DFT results

## ε-Ti2N (space group P42/mnm), r2SCAN structure
hybrid DFT (HSE06) results
specific Sharvin conductance, (001) plane: 0.823 ×10¹⁵ S/m²
specific Sharvin conductance, (100) plane: 0.417 ×10¹⁵ S/m²
specific Sharvin conductance, (110) plane: 0.413 ×10¹⁵ S/m²
specific Sharvin conductance, (101) plane: 0.744 ×10¹⁵ S/m²
specific Sharvin conductance, (111) plane: 0.694 ×10¹⁵ S/m²

## Ti2Ni2In (space group P4_2/mnm), geometry optimized at the r²SCAN level
r²SCAN + SOC results
specific Sharvin conductance, (001) plane: 0.660 ×10¹⁵ S/m²
specific Sharvin conductance, (100) plane: 0.323 ×10¹⁵ S/m²
specific Sharvin conductance, (110) plane: 0.297 ×10¹⁵ S/m²
specific Sharvin conductance, (101) plane: 0.553 ×10¹⁵ S/m²
specific Sharvin conductance, (111) plane: 0.494 ×10¹⁵ S/m²

## CrB-type NbB (space group Cmcm), r2SCAN structure, axes c < a < b
hybrid DFT (HSE06) results
specific Sharvin conductance, (001) plane: 0.563 ×10¹⁵ S/m²
specific Sharvin conductance, (100) plane: 0.439 ×10¹⁵ S/m²
specific Sharvin conductance, (010) plane: 0.550 ×10¹⁵ S/m²
specific Sharvin conductance, (110) plane: 0.454 ×10¹⁵ S/m²
specific Sharvin conductance, (101) plane: 0.492 ×10¹⁵ S/m²
specific Sharvin conductance, (011) plane: 0.563 ×10¹⁵ S/m²

## LiPd (space group P-6m2)
r²SCAN + SOC results
remark: not checked against measurements
specific Sharvin conductance, (0001) plane: 0.255 ×10¹⁵ S/m²
specific Sharvin conductance, (10-10) plane: 0.720 ×10¹⁵ S/m²
specific Sharvin conductance, (11-20) plane: 0.765 ×10¹⁵ S/m²
specific Sharvin conductance, (10-11) plane: 0.647 ×10¹⁵ S/m²
ballistic conductance per area, mean over all planes: 0.627 ×10¹⁵ S/m²

## LaRh3Si2 (space group P6/mmm)
hybrid DFT (HSE06) results
remark: not checked against measurements; the lattice has imaginary phonons at 295 K in one or more functionals
specific Sharvin conductance, (0001) plane: 0.636 ×10¹⁵ S/m²
specific Sharvin conductance, (10-10) plane: 0.220 ×10¹⁵ S/m²
specific Sharvin conductance, (11-20) plane: 0.220 ×10¹⁵ S/m²
specific Sharvin conductance, (10-11) plane: 0.536 ×10¹⁵ S/m²
ballistic conductance per area, mean over all planes: 0.395 ×10¹⁵ S/m²

## Rb5Cd2Tl11 (space group Amm2), structure optimized with r2SCAN, axes chosen so that b > c > a
hybrid DFT (HSE06) results
remark: it may really have a gap in this method
specific Sharvin conductance, (001) plane: 0.0304 ×10¹⁵ S/m²
specific Sharvin conductance, (100) plane: 0.227 ×10¹⁵ S/m²
specific Sharvin conductance, (010) plane: 0.0414 ×10¹⁵ S/m²
specific Sharvin conductance, (110) plane: 0.217 ×10¹⁵ S/m²
specific Sharvin conductance, (101) plane: 0.209 ×10¹⁵ S/m²
specific Sharvin conductance, (011) plane: 0.0344 ×10¹⁵ S/m²

## Pt2Te3 (space group R-3m), geometry optimized at the r²SCAN level
hybrid DFT (HSE06) results
remark: without dispersion, so weakly bound layers or chains may lie too far apart
specific Sharvin conductance, (0001) plane: 0.123 ×10¹⁵ S/m²
specific Sharvin conductance, (10-10) plane: 0.282 ×10¹⁵ S/m²
specific Sharvin conductance, (11-20) plane: 0.277 ×10¹⁵ S/m²
specific Sharvin conductance, (10-11) plane: 0.283 ×10¹⁵ S/m²

## Lu2NiSn6 (space group Cmmm), structure optimized with r2SCAN, axes chosen so that b > c > a
DFT (PBEsol) results
specific Sharvin conductance, (111) plane: 0.469 ×10¹⁵ S/m²

## Hf2Si (space group I4/mcm), r2SCAN structure
DFT (r2SCAN) results
specific Sharvin conductance, (001) plane: 0.505 ×10¹⁵ S/m²
specific Sharvin conductance, (100) plane: 0.272 ×10¹⁵ S/m²
specific Sharvin conductance, (110) plane: 0.268 ×10¹⁵ S/m²
specific Sharvin conductance, (101) plane: 0.445 ×10¹⁵ S/m²
specific Sharvin conductance, (111) plane: 0.406 ×10¹⁵ S/m²

## CrB-type CaSi (space group Cmcm)
DFT (r2SCAN) results
remark: not checked against measurements
specific Sharvin conductance, (001) plane: 0.302 ×10¹⁵ S/m²
specific Sharvin conductance, (100) plane: 0.229 ×10¹⁵ S/m²
specific Sharvin conductance, (010) plane: 0.160 ×10¹⁵ S/m²
specific Sharvin conductance, (110) plane: 0.228 ×10¹⁵ S/m²
specific Sharvin conductance, (101) plane: 0.279 ×10¹⁵ S/m²
specific Sharvin conductance, (011) plane: 0.289 ×10¹⁵ S/m²

## β-NbPd3 (space group Pmmn), r2SCAN structure, axes c < a < b
LAK results
specific Sharvin conductance, (001) plane: 0.260 ×10¹⁵ S/m²
specific Sharvin conductance, (100) plane: 0.613 ×10¹⁵ S/m²
specific Sharvin conductance, (010) plane: 0.205 ×10¹⁵ S/m²
specific Sharvin conductance, (110) plane: 0.572 ×10¹⁵ S/m²
specific Sharvin conductance, (101) plane: 0.447 ×10¹⁵ S/m²
specific Sharvin conductance, (011) plane: 0.259 ×10¹⁵ S/m²

## CaAu2Si2 (space group I4/mmm), geometry optimized at the r²SCAN level
DFT (r2SCAN) results
specific Sharvin conductance, (001) plane: 0.549 ×10¹⁵ S/m²
specific Sharvin conductance, (100) plane: 0.485 ×10¹⁵ S/m²
specific Sharvin conductance, (110) plane: 0.473 ×10¹⁵ S/m²
specific Sharvin conductance, (101) plane: 0.493 ×10¹⁵ S/m²
specific Sharvin conductance, (111) plane: 0.476 ×10¹⁵ S/m²

## NiAs-type PtPb
DFT (r2SCAN) results
remark: not checked against measurements
specific Sharvin conductance, (0001) plane: 0.590 ×10¹⁵ S/m²
specific Sharvin conductance, (10-10) plane: 0.819 ×10¹⁵ S/m²
specific Sharvin conductance, (11-20) plane: 0.813 ×10¹⁵ S/m²
specific Sharvin conductance, (10-11) plane: 0.741 ×10¹⁵ S/m²
ballistic conductance per area, mean over all planes: 0.736 ×10¹⁵ S/m²

## YCd3 (space group Cmcm), r2SCAN structure, axes c < a < b
LAK results
specific Sharvin conductance, (001) plane: 0.560 ×10¹⁵ S/m²
specific Sharvin conductance, (100) plane: 0.392 ×10¹⁵ S/m²
specific Sharvin conductance, (010) plane: 0.418 ×10¹⁵ S/m²
specific Sharvin conductance, (110) plane: 0.401 ×10¹⁵ S/m²
specific Sharvin conductance, (101) plane: 0.520 ×10¹⁵ S/m²
specific Sharvin conductance, (011) plane: 0.547 ×10¹⁵ S/m²

## Li2AuSn (space group F-43m), geometry optimized at the r²SCAN level
DFT (r2SCAN) results
specific Sharvin conductance, (001) plane: 0.626 ×10¹⁵ S/m²
specific Sharvin conductance, (110) plane: 0.621 ×10¹⁵ S/m²
specific Sharvin conductance, (111) plane: 0.634 ×10¹⁵ S/m²

## ScNi4As2 (space group P4_2/mnm), geometry optimized at the r²SCAN level
r²SCAN + SOC results
specific Sharvin conductance, (001) plane: 0.583 ×10¹⁵ S/m²
specific Sharvin conductance, (100) plane: 0.320 ×10¹⁵ S/m²
specific Sharvin conductance, (110) plane: 0.333 ×10¹⁵ S/m²
specific Sharvin conductance, (101) plane: 0.540 ×10¹⁵ S/m²
specific Sharvin conductance, (111) plane: 0.513 ×10¹⁵ S/m²

## TaOsTe4 (space group Pmn2_1), crystal structure from r²SCAN, cell edges a, b, c in order of increasing length
r²SCAN + SOC results
remark: without dispersion, so weakly bound layers or chains may lie too far apart
specific Sharvin conductance, (001) plane: 0.0369 ×10¹⁵ S/m²
specific Sharvin conductance, (100) plane: 0.210 ×10¹⁵ S/m²
specific Sharvin conductance, (010) plane: 0.0736 ×10¹⁵ S/m²
specific Sharvin conductance, (110) plane: 0.202 ×10¹⁵ S/m²
specific Sharvin conductance, (101) plane: 0.203 ×10¹⁵ S/m²
specific Sharvin conductance, (011) plane: 0.0638 ×10¹⁵ S/m²

## MoNiP2 (space group P6_3/mmc), geometry optimized at the r²SCAN level
r²SCAN + SOC results
specific Sharvin conductance, (0001) plane: 0.349 ×10¹⁵ S/m²
specific Sharvin conductance, (10-10) plane: 0.353 ×10¹⁵ S/m²
specific Sharvin conductance, (11-20) plane: 0.346 ×10¹⁵ S/m²
specific Sharvin conductance, (10-11) plane: 0.357 ×10¹⁵ S/m²

## CaPdSn (space group Pnma), r2SCAN-optimized geometry with lattice parameters b < a < c
DFT (r2SCAN) results
specific Sharvin conductance, (111) plane: 0.388 ×10¹⁵ S/m²

## Li2IrIn (space group F-43m), geometry optimized at the r²SCAN level
DFT (PBEsol) results
specific Sharvin conductance, (001) plane: 0.665 ×10¹⁵ S/m²
specific Sharvin conductance, (110) plane: 0.643 ×10¹⁵ S/m²
specific Sharvin conductance, (111) plane: 0.637 ×10¹⁵ S/m²

## Lu2ReC2 (space group Pnma), r2SCAN structure, axes b < a < c
DFT (r2SCAN) results
specific Sharvin conductance, (111) plane: 0.320 ×10¹⁵ S/m²

## AuCd-type MoPt
r²SCAN + SOC results
remark: not checked against measurements
specific Sharvin conductance, (001) plane: 0.430 ×10¹⁵ S/m²
specific Sharvin conductance, (100) plane: 0.722 ×10¹⁵ S/m²
specific Sharvin conductance, (010) plane: 0.813 ×10¹⁵ S/m²
specific Sharvin conductance, (110) plane: 0.869 ×10¹⁵ S/m²
specific Sharvin conductance, (101) plane: 0.643 ×10¹⁵ S/m²
specific Sharvin conductance, (011) plane: 0.774 ×10¹⁵ S/m²

## SrCdGe (space group Pnma), r2SCAN structure, axes b < a < c
LAK results
remark: its Fermi surface is small, so slight doping could change this greatly
specific Sharvin conductance, (111) plane: 0.0303 ×10¹⁵ S/m²

## Ga (gallium) (space group Cmcm)
DFT (r2SCAN) results
remark: not checked against measurements; the lattice has imaginary phonons at 295 K in one or more functionals
specific Sharvin conductance, (111) plane: 1.07 ×10¹⁵ S/m²
ballistic conductance per area, mean over all planes: 1.04 ×10¹⁵ S/m²